DFT results

SrTiO3 in its perovskite form, (001) film at +0.5% biaxial strain, space group Ima2, pseudocubic axes a ≤ b / PBEsol on r²SCAN+rVV10 geometries (remark: not checked against measurements; its symmetry isn't settled) / mean Born dynamical charge of strontium in the a direction: 2.56 e / mean Sr BEC along b: 2.56 e / average dynamical effective charge of strontium in the c direction: 2.53 e / mean Born dynamical charge of titanium in the a direction: 6.91 e / mean Ti BEC along b: 6.91 e / average dynamical effective charge of titanium in the c direction: 7.23 e
Hf-substituted perovskite SrTiO3 (1 Hf on Ti sites per 4 formula units), (001) film clamped to the lattice of SrMoO3, space group P1, pseudocubic axes a ≤ b / PBEsol on r²SCAN+rVV10 geometries (remark: not checked against measurements; for one orientation of the dopants) / mean Born dynamical charge of strontium in the a direction: 2.53 e / mean Sr BEC along b: 2.53 e / average dynamical effective charge of strontium in the c direction: 2.57 e / mean Born dynamical charge of hafnium in the a direction: 6.37 e / mean Hf BEC along b: 6.39 e / average dynamical effective charge of hafnium in the c direction: 6.47 e
a (001) superlattice of perovskite SrTiO3 and SrZrO3, 1 and 1 cation planes in turn, stress-free, space group Pc, pseudocubic axes a ≤ b / PBEsol on r²SCAN+rVV10 geometries (remark: not checked against measurements) / mean Born dynamical charge of strontium in the a direction: 2.50 e / mean Sr BEC along b: 2.50 e / average dynamical effective charge of strontium in the c direction: 2.59 e / mean Born dynamical charge of titanium in the a direction: 6.06 e / mean Ti BEC along b: 6.06 e / average dynamical effective charge of titanium in the c direction: 6.20 e
8-formula-unit perovskite SrHfO3 cell containing 1 N and 1 F in place of O atoms, lowest arrangement found, stress-free, space group P1, pseudocubic axes a ≤ b ≤ c / PBEsol on r²SCAN+rVV10 geometries (remark: not checked against measurements) / mean Born dynamical charge of strontium in the a direction: 2.47 e / mean Sr BEC along b: 2.51 e / average dynamical effective charge of strontium in the c direction: 2.54 e / mean Born dynamical charge of hafnium in the a direction: 5.62 e / mean Hf BEC along b: 5.61 e / average dynamical effective charge of hafnium in the c direction: 5.51 e
perovskite SrTiO3 with 4 Ba for Sr in 8 formula units, one quasi-random cell, (001) film at -1% biaxial strain, space group P42mc, pseudocubic axes a ≤ b / PBEsol on r²SCAN+rVV10 geometries (remark: not checked against measurements; for one orientation of the dopants) / mean Born dynamical charge of strontium in the a direction: 2.57 e / mean Sr BEC along b: 2.57 e / average dynamical effective charge of strontium in the c direction: 2.62 e / mean Born dynamical charge of barium in the a direction: 2.74 e / mean Ba BEC along b: 2.74 e / average dynamical effective charge of barium in the c direction: 2.84 e
Zn-substituted perovskite SrTiO3 (1 Zn on Sr sites per 8 formula units), stress-free, space group Amm2, pseudocubic axes a ≤ b ≤ c / PBEsol on r²SCAN+rVV10 geometries (remark: not checked against measurements) / mean Born dynamical charge of strontium in the a direction: 2.45 e / mean Sr BEC along b: 2.59 e / average dynamical effective charge of strontium in the c direction: 2.59 e / mean Born dynamical charge of zinc in the a direction: 2.56 e / mean Zn BEC along b: 2.23 e / average dynamical effective charge of zinc in the c direction: 2.23 e
In-substituted SrTiO3 perovskite (2 In replacing Ti, 1 O vacancy, 4-f.u. cell), lowest arrangement found, stress-free, space group Cm, pseudocubic axes a ≤ b ≤ c / PBEsol on r²SCAN+rVV10 geometries (remark: not checked against measurements) / mean Born dynamical charge of strontium in the a direction: 2.55 e / mean Sr BEC along b: 2.51 e / average dynamical effective charge of strontium in the c direction: 2.48 e / mean Born dynamical charge of indium in the a direction: 3.79 e / mean In BEC along b: 3.32 e / average dynamical effective charge of indium in the c direction: 3.35 e
SrHfO3 in its perovskite form, stress-free, space group Pnma, pseudocubic axes a ≤ b ≤ c / PBEsol on r²SCAN+rVV10 geometries (remark: not checked against measurements) / mean Born dynamical charge of strontium in the a direction: 2.47 e / mean Sr BEC along b: 2.52 e / average dynamical effective charge of strontium in the c direction: 2.52 e / mean Born dynamical charge of hafnium in the a direction: 5.73 e / mean Hf BEC along b: 5.71 e / average dynamical effective charge of hafnium in the c direction: 5.71 e
8-formula-unit perovskite SrTiO3 cell containing 1 Al and 1 Nb in place of Ti atoms, lowest arrangement found, stress-free, space group Pm, pseudocubic axes a ≤ b ≤ c / PBEsol on r²SCAN+rVV10 geometries (remark: not checked against measurements) / mean Born dynamical charge of strontium in the a direction: 2.54 e / mean Sr BEC along b: 2.53 e / average dynamical effective charge of strontium in the c direction: 2.59 e / mean Born dynamical charge of titanium in the a direction: 6.76 e / mean Ti BEC along b: 6.75 e / average dynamical effective charge of titanium in the c direction: 7.23 e
perovskite SrHfO3 containing 1 Sr vacancy and 2 interstitial H per 8 formula units, lowest arrangement found, stress-free, space group Pm, pseudocubic axes a ≤ b ≤ c / PBEsol on r²SCAN+rVV10 geometries (remark: not checked against measurements) / mean Born dynamical charge of strontium in the a direction: 2.48 e / mean Sr BEC along b: 2.50 e / average dynamical effective charge of strontium in the c direction: 2.53 e / mean Born dynamical charge of hafnium in the a direction: 5.74 e / mean Hf BEC along b: 5.79 e / average dynamical effective charge of hafnium in the c direction: 5.33 e
8-formula-unit SrTiO3 perovskite supercell with 1 Y substituted for Sr and 1 Al for Ti, one quasi-random cell, stress-free, space group P1, pseudocubic axes a ≤ b ≤ c / PBEsol on r²SCAN+rVV10 geometries (remark: not checked against measurements) / mean Born dynamical charge of strontium in the a direction: 2.54 e / mean Sr BEC along b: 2.55 e / average dynamical effective charge of strontium in the c direction: 2.58 e / mean Born dynamical charge of yttrium in the a direction: 3.93 e / mean Y BEC along b: 4.14 e / average dynamical effective charge of yttrium in the c direction: 3.75 e
4-formula-unit SrTiO3 perovskite supercell with 1 La substituted for Sr and 1 Al for Ti, lowest arrangement found, (001) film at -1% biaxial strain, space group P2, pseudocubic axes a ≤ b / PBEsol on r²SCAN+rVV10 geometries (remark: not checked against measurements; for one orientation of the dopants) / mean Born dynamical charge of strontium in the a direction: 2.58 e / mean Sr BEC along b: 2.51 e / average dynamical effective charge of strontium in the c direction: 2.67 e / mean Born dynamical charge of lanthanum in the a direction: 4.10 e / mean La BEC along b: 4.39 e / average dynamical effective charge of lanthanum in the c direction: 4.35 e